Computed values

| Compound | Space group | System | Functional | Remark | Result |
|---|---|---|---|---|---|
| surface-hydroxylated m-HfO2(-111) (2.3 OH_t and 2.3 OH_br per nm²) | - | C atom (in C13H17HfO; bonded to 3 H and C; one of 2 alike) of the adsorbed product of the step O-H* + Hf(MeCp)2Me(OMe) → O-Hf(MeCp)2(OMe)* + CH4, coverage = 0.76/nm2 | PBEsol ΔSCF on r²SCAN+rVV10 geometries | not checked against measurements; the product may have lower forms | core-level C 1s binding-energy shift (relative to C bonded to 3 H and C in gaseous Hf(MeCp)2Me(OMe)) -0.30 eV |
| bare NiAl(110) | - | C atom (bonded to 3 H and N; one of 6 alike) of intact adsorbed SiH(NMe2)3, coverage 1.08 per nm² | PBEsol ΔSCF on r²SCAN+rVV10 geometries | not checked against measurements; at best metastable, as a reacted form is lower; the hole is probably overscreened in this small cell | work-function-corrected C 1s BE shift (adsorbate-free surface Φ added) relative to C coordinated to 3 H and one N in tris(dimethylamino)silane (TDMAS) vapor -0.15 eV |
| hydroxylated wurtzite ZnO(0001), with 5.6 bridging OH per nm² | - | C atom (bonded to 3 H and N; C-N 1.45 Å; one of 4 alike) of intact adsorbed Hf(NMe2)4, coverage 0.92 per nm² | PBEsol ΔSCF on r²SCAN+rVV10 geometries | not checked against measurements; the slab has an unscreened polarization field; a bond of the surface opens | carbon 1s core-electron binding-energy shift relative to C bonded to 3 H and N in gaseous Hf(NMe2)4, averaged over 8 such atoms -2.55 eV |
| bare Mo(110) surface | - | C atom (bonded to H, 2 C and Ru; one of 4 alike) of intact adsorbed tricarbonyl(1,3-cyclohexadiene)ruthenium, coverage = 0.89/nm2 | RPBE ΔSCF on r²SCAN+rVV10 geometries | not checked against measurements; a charge-transfer final state, so the main line may lie higher | core-level C 1s binding-energy shift (relative to C bonded to H, 2 C and Ru in gaseous Ru(chd)(CO)3, a mean over 4 such atoms, after adding the adsorbate-free surface's work function) -1.91 eV |
| hydroxylated (0001) surface of α-Al2O3 with OH coverages of 5.1 nm⁻² (terminal) and 5.1 nm⁻² (bridging) | - | C atom (in C4H13N2Si; bonded to 3 H and N; one of 4 alike) of the adsorbed product of the step O-H* + SiH(NMe2)3 → O-SiH(NMe2)2* + HNMe2, coverage = 0.73/nm2 | PBEsol ΔSCF on r²SCAN+rVV10 geometries | not checked against measurements; the product may have lower forms | chemical shift ΔEb of the C 1s core level relative to C with 3 H and one N as bonded neighbours in an isolated HSi(NMe2)3 molecule -0.52 eV |
| a-Si3N4 with 4.3 NH2/nm² and 4.3 NH/nm² | - | C atom (bonded to 2 H and 2 C; one of 2 alike) of intact adsorbed butanal, coverage = 0.86/nm2 | PBEsol ΔSCF on r²SCAN+rVV10 geometries | not checked against measurements; one small patch, and a learned potential made the glass; the surface is metastable, as it has a lower form; at best metastable, as a reacted form is lower | core-level C 1s binding-energy shift (relative to C bonded to 2 H and 2 C in gaseous butanal, a mean over 2 such atoms) -1.51 eV |
| low-cristobalite SiO2 (101) facet terminated by single silanols at 4.9/nm² | - | C atom (bonded to 3 H and C; one of 6 alike) of intact adsorbed Al(NEt2)3, coverage = 0.61/nm2 | r²SCAN ΔSCF on r²SCAN+rVV10 geometries | not checked against measurements; at best metastable, as a reacted form is lower | core-level C 1s binding-energy shift (relative to C bonded to 3 H and C in gaseous Al(NEt2)3) -0.21 eV; initial-state part of the C 1s shift (relative to C bonded to 3 H and C in gaseous Al(NEt2)3) 0.38 eV; final-state (screening) part of the C 1s shift (relative to C bonded to 3 H and C in gaseous Al(NEt2)3) -0.59 eV |
| hydroxylated m-ZrO2(-111) slab with 4.5 bridge-bonded OH per nm² of surface | - | C atom (in C6H18N3O3Zr; bonded to 3 H and N; one of 5 alike) of the adsorbed product of the step O-Zr(NMe2)3* + O3 → O-Zr(NMe2)2(NMeCH2-OOOH)* (earlier: Zr(NMe2)4 binds at O-H and loses NMe2 as HNMe2), coverage = 0.75/nm2 | r²SCAN ΔSCF on r²SCAN+rVV10 geometries | not checked against measurements; the product may have lower forms | ΔEB(C 1s) referenced to the mean of 8 C atoms bonded to 3 H and N in gas-phase TDMAZ -0.44 eV; initial-state part of the C 1s shift (relative to C bonded to 3 H and N in gaseous Zr(NMe2)4, a mean over 8 such atoms) 0.42 eV; core-hole screening (final-state) term of the C 1s binding energy shift w.r.t. C with 3 H and one N neighbors in gas-phase TDMAZ, a mean over 8 such atoms -0.86 eV |
| amorphous Si2N2O surface bearing 1.7 NH2, 3.4 OH and 3.4 NH nm⁻² | - | C atom (bonded to O and 2 C) of intact adsorbed hexafluoroacetylacetone (enol), coverage = 0.85/nm2 | HSE06 ΔSCF on r²SCAN+rVV10 geometries | not checked against measurements; one small patch, and a learned potential made the glass; the surface is metastable, as it has a lower form; at best metastable, as a reacted form is lower | BE(C 1s) minus that of C bonded to O and 2 C in H(hfac) gas with non-H neighbors at 1.23, 1.43 and 1.54 Å -2.50 eV |
| pristine (110) facet of rutile-type TiO2 | - | C atom (in CH3; bonded to 3 H, and to Ti of the surface) of the adsorbed product of the step InMe3 → InMe2* + Me*, coverage = 0.87/nm2 | HSE06 ΔSCF on r²SCAN+rVV10 geometries | not checked against measurements; the product may have lower forms | shift in carbon 1s binding energy from that of carbon bonded to 3 H and In in trimethylindium vapour -0.71 eV |
| (111) surface of iridium with 25% of its fcc hollows occupied by oxygen in a 2×2 superstructure | - | C atom (bonded to 2 H and 2 C) of intact adsorbed EtCOOH, coverage = 0.98/nm2 | RPBE ΔSCF on r²SCAN+rVV10 geometries | not checked against measurements; at best metastable, as a reacted form is lower; the hole is probably overscreened in this small cell | core-level C 1s binding-energy shift (relative to C bonded to 2 H and 2 C in gaseous EtCOOH, after adding the adsorbate-free surface's work function) -0.42 eV |
| 4H-silicon carbide | - | nearest-neighbor Al_Si–Si_C pair, 4H polytype, charge +1, on the Si site with 4 C at 1.88 to 1.89 Å and the C site with 4 Si at 1.89 Å, atom: C with 3 Si at 1.86 to 1.92 Å and 1 Al at 1.92 Å, 1.9 Å from the defect | r²SCAN ΔSCF | such values missed their lab check | C 1s BE shift referenced to the same crystallographic site in the pristine host 0.05 eV; C 1s XPS chemical shift vs. the mean of all carbon sites in the defect-free crystal 0.03 eV; initial-state C 1s binding-energy shift with respect to the corresponding site in the pristine crystal 0.40 eV; ΔEB(C 1s) due to final-state effects (vs. the same site in the pristine host) -0.35 eV |
| clean AlN(10-10) | - | C atom (bonded to H and 2 C; 3.0 Å above the adsorbate-free surface's top heavy atom) of adsorbed Pt(MeCp)Me3 (with a ligand detached from its metal), coverage = 1.08/nm2 | HSE06 ΔSCF on r²SCAN+rVV10 geometries | not checked against measurements; partly dissociated, with a bond stretched by over 18% | core-level C 1s binding-energy shift (relative to C bonded to H, 2 C and Pt in gaseous Pt(MeCp)Me3, 1.41, 1.43 and 2.33 Å from its heavy neighbours) -1.05 eV |
| bare β-Ga2O3(010) | - | C atom (in CH3; bonded to 3 H, and to Ga of the surface) of reacted AlMe2Cl (split into CH3AlCl (on Ga and O) and CH3 (on Ga)), coverage 0.73 per nm² | r²SCAN ΔSCF on r²SCAN+rVV10 geometries | not checked against measurements; the surface is metastable, as it has a lower form; other products may be lower | C 1s CLS (reference: C bonded to 3 H and Al in AlMe2Cl gas) -0.79 eV; ΔEi of the C 1s level w.r.t. C bonded to 3 H and Al in gaseous AlMe2Cl 0.61 eV; final-state (screening) contribution to the C 1s core-level shift relative to C bonded to 3 H and Al in gaseous AlMe2Cl -1.40 eV |
| clean (001)-oriented C54 TiSi2 surface | - | C atom (bonded to 3 H and C; one of 4 alike) of intact adsorbed Si(OEt)4, coverage = 0.64/nm2 | PBEsol ΔSCF on r²SCAN+rVV10 geometries | not checked against measurements; the thin slab distorts; the surface is metastable, as it has a lower form | core-level C 1s binding-energy shift (relative to C bonded to 3 H and C in gaseous Si(OEt)4, after adding the adsorbate-free surface's work function) -1.46 eV |
| SiO2/4H-SiC(1-100) interface | - | C atom (bonded to 1 C at 1.66 Å and 3 Si at 1.88 to 1.94 Å; bonded to the added C; 1.3 Å into the 4H-SiC from the interface) at C on Si's site (charge 0; 2.0 Å into the 4H-SiC from the interface) in a stack | r²SCAN ΔSCF on HSE06 geometries | atoms' shifts narrowly missed their lab check; one small model of the interface | change in the same atom's C 1s binding energy on introducing the defect 0.62 eV |
| Ru(0001)-(2×2) with 0.25 ML of O in hcp sites | - | C atom (bonded to H and 2 C; one of 3 alike) of intact adsorbed pyridine, coverage = 0.99/nm2 | r²SCAN ΔSCF on r²SCAN+rVV10 geometries | not checked against measurements | core-level C 1s binding-energy shift (relative to C bonded to H and 2 C in gaseous pyridine, a mean over 3 such atoms, after adding the adsorbate-free surface's work function) -0.86 eV; initial-state part of the C 1s shift (relative to C bonded to H and 2 C in gaseous pyridine, a mean over 3 such atoms, after adding the adsorbate-free surface's work function) 1.38 eV; final-state (screening) part of the C 1s shift (relative to C bonded to H and 2 C in gaseous pyridine, a mean over 3 such atoms, after adding the adsorbate-free surface's work function) -2.24 eV |
| clean RuAl(110) | - | C atom (bonded to 3 H and Si; one of 3 alike) of intact adsorbed SiMe3(OH), coverage = 1.00/nm2 | RPBE ΔSCF on r²SCAN+rVV10 geometries | not checked against measurements; the hole is probably overscreened in this small cell; a charge-transfer final state, so the main line may lie higher | core-level C 1s binding-energy shift (relative to C bonded to 3 H and Si in gaseous SiMe3(OH), after adding the adsorbate-free surface's work function) -0.04 eV |
| bare Cu(110) | - | C atom (in C2H5Zn; bonded to 2 H, C and Zn) of the adsorbed product of the step ZnEt2 → ZnEt* + Et*, coverage 0.93 per nm² | RPBE ΔSCF on r²SCAN+rVV10 geometries | not checked against measurements; the product may have lower forms | core-level C 1s binding-energy shift (relative to C bonded to 2 H, C and Zn in gaseous ZnEt2, after adding the adsorbate-free surface's work function) -2.08 eV |
| carbon | Fd-3m | nearest-neighbor Mg_C–N_C pair, charge -1, atom: C with 3 C at 1.48 Å and 1 Mg at 1.83 Å, 1.8 Å from the defect | r²SCAN ΔSCF | such values missed their lab check; one k-point can split like atoms by about 0.3 eV | EB(C 1s) − EB(C 1s, perfect crystal) -3.94 eV; C 1s initial-state CLS vs. defect-free bulk -4.06 eV; ΔEB(C 1s) due to final-state effects (vs. the pristine host) 0.12 eV |
| bare Pd(111) surface | - | C atom (bonded to H, 2 C and Ru; C-C 1.44 to 1.48 Å, C-Ru 2.14 Å; one of 2 alike) of intact adsorbed Ru(EtCp)2, coverage = 0.95/nm2 | r²SCAN ΔSCF on r²SCAN+rVV10 geometries | not checked against measurements; partly dissociated, with a bond stretched by over 18% | core-level C 1s binding-energy shift (relative to C bonded to H, 2 C and Ru in gaseous Ru(EtCp)2, a mean over 2 such atoms, after adding the adsorbate-free surface's work function) -0.62 eV; initial-state part of the C 1s shift (relative to C bonded to H, 2 C and Ru in gaseous Ru(EtCp)2, a mean over 2 such atoms, after adding the adsorbate-free surface's work function) 1.65 eV; final-state (screening) part of the C 1s shift (relative to C bonded to H, 2 C and Ru in gaseous Ru(EtCp)2, a mean over 2 such atoms, after adding the adsorbate-free surface's work function) -2.27 eV |
| clean Ge(100)-p(2×2) with buckled dimers | - | C atom (bonded to 3 H and Al; one of 2 alike) of intact adsorbed AlMe2Cl, coverage = 0.78/nm2 | r²SCAN ΔSCF on r²SCAN+rVV10 geometries | not checked against measurements; at best metastable, as a reacted form is lower | C 1s CLS (reference: C bonded to 3 H and Al in AlMe2Cl gas) -1.85 eV; ΔEi of the C 1s level w.r.t. C bonded to 3 H and Al in gaseous AlMe2Cl -0.34 eV; final-state (screening) contribution to the C 1s core-level shift relative to C bonded to 3 H and Al in gaseous AlMe2Cl -1.51 eV |
| clean Si(100)-p(2×2) with buckled dimers | - | C atom (in C4H10N; bonded to 2 H, N and C; one of 2 alike) of reacted Ta(NtBu)(NEt2)3 (split into C12H29N3Ta (on Si) and C4H10N (on Si)), coverage = 0.42/nm2 | HSE06 ΔSCF on r²SCAN+rVV10 geometries | not checked against measurements; other products may be lower | core-level C 1s binding-energy shift (relative to C bonded to 2 H, N and C in gaseous Ta(NtBu)(NEt2)3, a mean over 6 such atoms) -0.43 eV |
| In2O3(111) (bixbyite, fluorinated, bridging F at 3.4 nm⁻²) | - | C atom (in C5H7O2; bonded to H and 2 C) of reacted acetylacetone (enol) (split into C5H7O2 (on In) and H (on O)), coverage = 0.56/nm2 | PBEsol ΔSCF on r²SCAN+rVV10 geometries | not checked against measurements; other products may be lower | C 1s XPS chemical shift vs. C bonded to H and 2 C in the free acetylacetone (Hacac) molecule -0.62 eV |